{"compound": "SrAu5", "space_group": "P6/mmm, No. 191", "method": "r2SCAN+SOC + Boltzmann transport", "remark": "the same calculation in r2SCAN missed its lab check", "EMFP at 295 K, ∥ a (ρλ product / phonon-limited resistivity) [nm]": 6.56, "electron mean free path λ along c at 295 K, from the ρλ product and the phonon-limited resistivity [nm]": 8.75, "current-weighted electron mean free path along the a axis at 295 K [nm]": 7.54, "current-weighted electron mean free path along the c axis at 295 K [nm]": 9.32}
{"compound": "A15 Mo3Si", "space_group": "Pm-3n, No. 223", "method": "PBEsol + Boltzmann transport", "remark": "the same calculation in r2SCAN missed its lab check", "phonon-limited electron mean free path at 295 K, calculated as ρλ divided by the phonon-limited resistivity [nm]": 7.67, "electronic mean free path at 295 K, weighted by contribution to the current [nm]": 7.97}
{"compound": "θ-CuAl2", "space_group": "I4/mcm", "method": "PBEsol + Boltzmann transport", "remark": "the same calculation in r2SCAN missed its lab check", "EMFP at 295 K, ∥ a (ρλ product / phonon-limited resistivity) [nm]": 16.0, "electron mean free path λ along c at 295 K, from the ρλ product and the phonon-limited resistivity [nm]": 13.4, "current-weighted electron mean free path along the a axis at 295 K [nm]": 17.3, "current-weighted electron mean free path along the c axis at 295 K [nm]": 15.0}
{"compound": "cubic YSn3", "method": "RPBE + Boltzmann transport", "remark": "the same calculation in r2SCAN missed its lab check; the phonons aren't converged; the mean free path is too short for Boltzmann transport to be reliable", "phonon-limited electron mean free path at 295 K, calculated as ρλ divided by the phonon-limited resistivity [nm]": 3.68, "electronic mean free path at 295 K, weighted by contribution to the current [nm]": 4.05}
{"compound": "AuCu3-type MgPd3", "method": "PBEsol + Boltzmann transport", "remark": "the same calculation in r2SCAN missed its lab check", "phonon-limited electron mean free path at 295 K, calculated as ρλ divided by the phonon-limited resistivity [nm]": 8.36, "electronic mean free path at 295 K, weighted by contribution to the current [nm]": 12.1}
{"compound": "half-Heusler MgPtSb", "method": "r2SCAN+SOC + Boltzmann transport", "remark": "the same calculation in r2SCAN missed its lab check", "phonon-limited electron mean free path at 295 K, calculated as ρλ divided by the phonon-limited resistivity [nm]": 10.4, "electronic mean free path at 295 K, weighted by contribution to the current [nm]": 11.0}
{"compound": "full-Heusler ScNi2In", "method": "r2SCAN + Boltzmann transport", "remark": "this method missed its lab check", "phonon-limited electron mean free path at 295 K, calculated as ρλ divided by the phonon-limited resistivity [nm]": 6.25, "electronic mean free path at 295 K, weighted by contribution to the current [nm]": 6.90}
{"compound": "theta-CuGa2", "space_group": "P4/mmm, No. 123", "method": "PBEsol + Boltzmann transport", "remark": "the same calculation in r2SCAN missed its lab check", "EMFP at 295 K, ∥ a (ρλ product / phonon-limited resistivity) [nm]": 13.9, "electron mean free path λ along c at 295 K, from the ρλ product and the phonon-limited resistivity [nm]": 14.2, "current-weighted electron mean free path along the a axis at 295 K [nm]": 14.5, "current-weighted electron mean free path along the c axis at 295 K [nm]": 14.5}
{"compound": "LaOs2Si2", "space_group": "I4/mmm", "method": "RPBE + Boltzmann transport", "remark": "the same calculation in r2SCAN missed its lab check", "EMFP at 295 K, ∥ a (ρλ product / phonon-limited resistivity) [nm]": 7.62, "electron mean free path λ along c at 295 K, from the ρλ product and the phonon-limited resistivity [nm]": 8.13, "current-weighted electron mean free path along the a axis at 295 K [nm]": 8.10, "current-weighted electron mean free path along the c axis at 295 K [nm]": 8.58}
{"compound": "C14 ReBe2", "method": "RPBE + Boltzmann transport", "remark": "the same calculation in r2SCAN missed its lab check", "EMFP at 295 K, ∥ a (ρλ product / phonon-limited resistivity) [nm]": 5.83, "electron mean free path λ along c at 295 K, from the ρλ product and the phonon-limited resistivity [nm]": 5.77, "current-weighted electron mean free path along the a axis at 295 K [nm]": 6.23, "current-weighted electron mean free path along the c axis at 295 K [nm]": 6.34}
{"compound": "CaNi2Ge2", "space_group": "I4/mmm", "method": "RPBE + Boltzmann transport", "remark": "the same calculation in r2SCAN missed its lab check", "EMFP at 295 K, ∥ a (ρλ product / phonon-limited resistivity) [nm]": 4.36, "electron mean free path λ along c at 295 K, from the ρλ product and the phonon-limited resistivity [nm]": 6.38, "current-weighted electron mean free path along the a axis at 295 K [nm]": 4.86, "current-weighted electron mean free path along the c axis at 295 K [nm]": 6.77}
{"compound": "cubic Laves phase Al2Lu", "space_group": "Fd-3m, No. 227", "method": "RPBE + Boltzmann transport", "remark": "the same calculation in r2SCAN missed its lab check", "phonon-limited electron mean free path at 295 K, calculated as ρλ divided by the phonon-limited resistivity [nm]": 6.06, "electronic mean free path at 295 K, weighted by contribution to the current [nm]": 7.05}
{"compound": "YNi2Si2", "space_group": "I4/mmm, No. 139", "method": "PBEsol + Boltzmann transport", "remark": "the same calculation in r2SCAN missed its lab check", "EMFP at 295 K, ∥ a (ρλ product / phonon-limited resistivity) [nm]": 5.60, "electron mean free path λ along c at 295 K, from the ρλ product and the phonon-limited resistivity [nm]": 6.87, "current-weighted electron mean free path along the a axis at 295 K [nm]": 6.85, "current-weighted electron mean free path along the c axis at 295 K [nm]": 7.83}
{"compound": "Ti2PbC MAX phase", "method": "PBEsol + Boltzmann transport", "remark": "the same calculation in r2SCAN missed its lab check", "EMFP at 295 K, ∥ a (ρλ product / phonon-limited resistivity) [nm]": 7.21, "electron mean free path λ along c at 295 K, from the ρλ product and the phonon-limited resistivity [nm]": 6.94, "current-weighted electron mean free path along the a axis at 295 K [nm]": 7.87, "current-weighted electron mean free path along the c axis at 295 K [nm]": 7.51}
{"compound": "B19 MoRh", "space_group": "Pmma, No. 51", "method": "PBEsol + Boltzmann transport", "remark": "the same calculation in r2SCAN missed its lab check; the lattice has imaginary phonons at 295 K in one or more functionals", "EMFP at 295 K, ∥ a (ρλ product / phonon-limited resistivity) [nm]": 5.70, "electron mean free path in the b direction at 295 K, as the ρλ product over the electron-phonon resistivity [nm]": 5.52, "electron mean free path λ along c at 295 K, from the ρλ product and the phonon-limited resistivity [nm]": 6.78, "current-weighted electron mean free path along the a axis at 295 K [nm]": 6.84, "electron mean free path along [010], weighted by contribution to the current, at 295 K [nm]": 6.42, "current-weighted electron mean free path along the c axis at 295 K [nm]": 7.42}
{"compound": "Li2AgAl", "space_group": "F-43m", "method": "r2SCAN + Boltzmann transport", "remark": "this method missed its lab check", "phonon-limited electron mean free path at 295 K, calculated as ρλ divided by the phonon-limited resistivity [nm]": 13.4, "electronic mean free path at 295 K, weighted by contribution to the current [nm]": 14.0}